DFT results

one Ar atom on defective freestanding ML h-BN (single V_B), translocation transition state; r2SCAN+rVV10; maximum atomic displacement in the sheet: 1.25 Å; deformation energy E_def of the sheet: 2.20 eV; net magnetic moment: 1 μ_B; size of the largest atomic moment that opposes the main one (in its PAW sphere): 0.59 μB; size of the largest atomic moment (in its PAW sphere): 0.62 μB
one NH3 molecule on freestanding N-doped porous graphene (pore of one missing six-atom ring, 6 substitutional N atoms at the rim), dissociated and chemisorbed; r2SCAN+rVV10 (remark: one such state, which may not be the lowest); maximum atomic displacement in the sheet: 0.21 Å; net magnetic moment: 0.00 μ_B
one HF molecule on free-standing monolayer 1H-WSe2 with two Se vacancies, one in each face and as close as they can be, in its physisorption well; r2SCAN+rVV10 (remark: the molecule can also react with the sheet); maximum atomic displacement in the sheet: 0.01 Å; net magnetic moment: 0.00 μ_B
one CH4 molecule on free-standing monolayer h-BN with a ten-atom hole (two fused rings) whose 8 rim atoms each carry one H, the relaxed defect's two sides differ, and one is called the upper, in its physisorption well on the upper side; r2SCAN+rVV10; maximum atomic displacement in the sheet: 0.66 Å; net magnetic moment: 0.00 μ_B
one Ar atom on free-standing graphene with a ten-atom hole (two fused rings) whose 8 rim atoms each carry one H, at the transition state for passing through; r2SCAN+rVV10; maximum atomic displacement in the sheet: 1.08 Å; deformation energy E_def of the sheet: 0.18 eV; net magnetic moment: 0.00 μ_B
one Ne atom on free-standing monolayer 1T-HfS2 with one S vacancy in the upper face, translocation transition state; r2SCAN+rVV10; maximum atomic displacement in the sheet: 0.44 Å; deformation energy E_def of the sheet: 1.18 eV; net magnetic moment: 0.00 μ_B
one H2O molecule on free-standing monolayer 1H-WS2 with two S vacancies, one in each face and as close as they can be, dissociated and chemisorbed; r2SCAN+rVV10 (remark: one such state, which may not be the lowest); maximum atomic displacement in the sheet: 0.22 Å; net magnetic moment: 0.00 μ_B